First-principles data

When CoPdO2 delafossite (r2SCAN-relaxed structure) is calculated with r2SCAN + Boltzmann transport with a constant mean free path (remark: not checked against measurements), the transverse orbital magnetoresistance Δρ/ρ at Bλ = 100 T nm (averaged over three axes) is 0.17 %, the transverse orbital magnetoresistance Δρ/ρ at Bλ = 1000 T nm (averaged over three axes) is 13 %, the three-axis-averaged longitudinal orbital magnetoresistance at Bλ = 100 T·nm is 0.012 % and the three-axis-averaged longitudinal orbital magnetoresistance at Bλ = 1000 T·nm is 0.81 %.
We ran r2SCAN + SOC + Boltzmann transport with a constant mean free path on LiRuIn2 (space group Fm-3m) (r2SCAN structure) (remark: not checked against measurements) and found that its transverse orbital magnetoresistance Δρ/ρ at Bλ = 100 T nm (averaged over three axes) is 0.31 %, its transverse orbital magnetoresistance Δρ/ρ at Bλ = 1000 T nm (averaged over three axes) is 16 %, its three-axis-averaged longitudinal orbital magnetoresistance at Bλ = 100 T·nm is 0.17 % and its three-axis-averaged longitudinal orbital magnetoresistance at Bλ = 1000 T·nm is 7.3 %.
When CsGa7 (space group R-3m) (r2SCAN-relaxed structure) is calculated with r2SCAN + SOC + Boltzmann transport with a constant mean free path (remark: not checked against measurements), the transverse orbital magnetoresistance Δρ/ρ at Bλ = 100 T nm (averaged over three axes) is 2.5 %, the transverse orbital magnetoresistance Δρ/ρ at Bλ = 1000 T nm (averaged over three axes) is 82 %, the three-axis-averaged longitudinal orbital magnetoresistance at Bλ = 100 T·nm is 1.1 % and the three-axis-averaged longitudinal orbital magnetoresistance at Bλ = 1000 T·nm is 20 %.
We ran HSE06 + Boltzmann transport with a constant mean free path on La5Ni6In11 (space group Cmmm) (crystal structure from r2SCAN, cell edges c, a, b in order of increasing length) (remark: not checked against measurements) and found that its transverse orbital magnetoresistance Δρ/ρ at Bλ = 100 T nm (averaged over three axes) is 3.6 %, its transverse orbital magnetoresistance Δρ/ρ at Bλ = 1000 T nm (averaged over three axes) is 80 %, its three-axis-averaged longitudinal orbital magnetoresistance at Bλ = 100 T·nm is 1.5 % and its three-axis-averaged longitudinal orbital magnetoresistance at Bλ = 1000 T·nm is 28 %.